With PET-OMat-S (machine-learned potential), we obtain for Sc2AuIn in P4/mmm (at 2 GPa) a volume of 20.8 Å³ per atom. Calculations on AgAsN2 in I-42d with optB88-vdW yield a volume of 13.5 Å³ per atom. With WC, we obtain for RbMoSeO6 in P312 (+3% uniaxial strain along [11-20], other dimensions held) a density of states within about 0.2 eV of the Fermi level of 0.198 states/eV per atom. With Stillinger-Weber (force field), we obtain for Cd4Zn3S5Te2 in R3m (-0.5% biaxial strain in the (0001) plane) a volume of 24.6 Å³ per atom. In experiments on unstrained Cu2ZnSiS4 (wurtz-stannite, Pmn21), the smallest direct gap is 3.48 eV (single crystal, E parallel to c, extrapolated to 0 K, piezoreflectance). Calculations on copper zinc silicon sulfide (Cu₂ZnSiS₄) in Pc (biaxially strained by +2.4% in the (100) plane) with DD-r²SCANH yield a calculated smallest direct gap of 3.095 eV. Calculations on Cu₂InAlS₂Se₂ in P1 with r2SCAN yield a lowest optical phonon at the zone centre (negative if imaginary) of 66.96 cm⁻¹. With PET-OMat-S (machine-learned potential), we obtain for SrCoS₂O₈ in C2/m (constrained to the BaCoS₂O₈ lattice) a lowest optical phonon at the zone centre (negative if imaginary) of -33.17 cm⁻¹. With rVV10, we obtain for NbTe₂Cl₂ in C2/m (remark: without LO-TO splitting) a highest zone-center phonon of 260 cm⁻¹. Calculations on Ba₂CdF₆ in P3̄m1 with r2SCAN yield a lowest optical phonon at the zone centre (negative if imaginary) of -120.9 cm⁻¹, a mean electronic relative permittivity of 2.550, a long-wavelength refractive index (mean over directions) of 1.597 and a birefringence (extraordinary less ordinary index) of 0.008. With r2SCAN, we obtain for Ba₂Sr₄Se₃Te₃ in C2/m a static dielectric constant of 11.5. With LDA, we obtain for CdSnSe₂ in C2/m a density of states within about 0.4 eV of the Fermi level of 0.194 states/eV per atom. With r²SCAN+D3(BJ), we obtain for Hf₂TiSe₆ in R3̄ (+3% biaxial strain parallel to (0001), zero out-of-plane strain) a lowest optical phonon at the zone centre (negative if imaginary) of 53.95 cm⁻¹.